Within r2SCAN + T-matrix and Boltzmann transport, a Mg atom occupying a Ga lattice site in corundum-type gallia (charge +1, no free-carrier scattering, 1e20 defects/cm³, averaged over directions) (remark: this method missed its lab check on dopants that give free carriers; the defect's scattering is probably a little low) is found to have a κ_lat at 300 K with the defect modeled as a pure force-constant perturbation of 14.0 W m⁻¹ K⁻¹.

hydrolysis of the Si–N bond in the SiCN cluster model Si(OH)₃-N(CH₃)SiH₃ by H2O in aqueous solution (3 further explicit waters, in pure water, associative path) was studied in r2SCAN-D4/SMD//B3LYP-D4 (remark: this method missed its lab check), where its Gibbs free energy of the reactant complex relative to the separated reactants at 25 °C equals 6.1 kJ mol⁻¹, its free energy ΔG of the reaction intermediate referenced to infinitely separated reactants (adduct, 25 °C) equals 68.0 kJ mol⁻¹, its free energy at 25 °C of the transition state TS2 for Si–N cleavage with 3-fold H transfer relative to the reactants at infinite separation equals 69.9 kJ mol⁻¹ and its ΔG_PC relative to isolated reactants (T = 25 °C) equals -32.0 kJ mol⁻¹.

An O atom (neighbours Zn at 1.91 Å (which has 4 O), Zn at 2.00 Å (4 O), Zn at 2.11 Å (4 O), In at 2.16 Å (6 O)) in a-InGaZnO (In:Ga:Zn = 1:1:4) (defect-free, quenched sample 5, 1 eV broadening, energy scale calibrated to ZnO's measured peak) was studied in r2SCAN with a full core hole (remark: not checked against measurements; a learned potential made the glass), where its O K-edge XAS cross section at the maximum of the sole peak equals 1.29 Mb.

Within optB88-vdW//rev-vdW-DF2, AlH₃I* → AlH₂I* + H* on η2-CuAl(001) (Al/Cu-terminated, axis convention b < c < a) (remark: the same calculation in rev-vdW-DF2 missed its lab check) is found to have an energy barrier for the surface reaction from the adsorbed initial state of 0.73 eV.

the reaction Sc(N(CH3)2)3* → Sc(CH3NCH2)(N(CH3)2)2* + H* on Al/Sc-terminated Al3Sc(111) precovered with 6.9 CH3 per nm² (2.03 nm² cell) was studied in RPBE//rev-vdW-DF2, where its apparent activation energy relative to the gas-phase reactant equals 1.80 eV.

Within r2SCAN+rVV10, the reaction Si-O + H2 → Si-H + H-O of one molecule with one Si-O bond in amorphous SiOₓ with x = 1.5 (modelled as Si44O66) (at one 1.6 Å bond picked as typical, with the attacked Si bonded to 4 O, and the leaving O to 2 Si at an angle of 156° to the bond) (remark: the glass is a bond-switching model; the attacked bond doesn't fully break; a higher saddle may lie on the way) is found to have a zero-point correction to E_TS, with the free gas and the empty glass as reference of 0.14 eV.

Within r2SCAN+rVV10, the etch step *InF + HF(g) → *InF-F + H (on 1 As) (HF splitting its H-F bond; once the site has reacted with 1 HF) on bare In0.5Ga0.5As(110) (1.46 nm² cell) (remark: the alloy is an ordered stand-in; the saddle covers only a later part of the step; charges from the smooth valence density) is found to have a partial charge (Bader) on the reacting indium at the transition state of 1.04 e, a partial charge (Bader) on the reacting arsenic at the transition state of -0.62 e, a partial charge (Bader) on the reacting fluorine at the transition state of -0.75 e and a partial charge (Bader) on the reacting hydrogen at the transition state of 0.27 e.

Within DD-r2SCAN, a Cd atom occupying a Sn lattice site in rutile stannic oxide (space group #136) (net spin 1 μB at charge -1 and 0 μB at charge -2) is found to have an offset ΔQ of the potential energy curve minima for charge states -1 and -2 of 1.37 amu^½ Å and a maximum displacement of any atom between the q = -1 and q = -2 geometries of 0.09 Å.

Within rev-vdW-DF2, Al(N(CH3)2)3 adsorbed on Al/Ni-terminated NiAl(110) precovered with 8.5 CO per nm² (1.64 nm² cell) (remark: this method missed its lab check on clean surfaces; it binds differently on the clean surface) is found to have a coverage-induced change in adsorption energy from the clean surface (positive if weaker) of 1.91 eV.

A Sc atom occupying a Hf lattice site paired with a Ta atom occupying a Hf lattice site in ordered Hf₀.₅Zr₀.₅O₂ (space group #7) (polar orthorhombic phase, Hf and Zr in alternate (001) planes, charge -1, spin 1/2, about C1 symmetry, nucleus: O with 1 Ta at 2.13 Å, 2 Zr at 2.15 to 2.24 Å and 1 Hf at 2.25 Å, 2.13 Å from the atom with the most spin) was studied in HSE06, where its smallest-magnitude principal value of the ¹⁷O hyperfine tensor equals 4.38 MHz, its intermediate-magnitude principal value of the ¹⁷O hyperfine tensor equals 5.33 MHz, its largest-magnitude principal value of the ¹⁷O hyperfine tensor equals -5.73 MHz and its core-polarization contribution to the ¹⁷O isotropic hyperfine coupling constant equals 1.35 MHz.

Within DD-RSH-CAM, Ti on In's site in InAlP2 (space group P-4m2) (remark: less sure for a partly filled d or f shell; this method missed its lab check) is found to have a (+/0) thermodynamic transition level above the valence band edge of 0.50 eV, a (+/0) thermodynamic transition level below the conduction band edge of 1.88 eV, a (0/-) thermodynamic transition level above the valence band edge of 1.82 eV and a (0/-) thermodynamic transition level below the conduction band edge of 0.56 eV.

Within LDA on r2SCAN+rVV10 geometries, a shorted capacitor of polar (Pca21) ZrO2 (001) on Ti-ended TiN(111) and under Mo(110) (8 cation planes thick, rock-salt TiN and bcc Mo strained to fit the film, abrupt single-domain model, polarization counted from cubic fluorite) (remark: not checked against measurements) is found to have a net energy change on reversing the polarization from down to up of -0.46 J/m².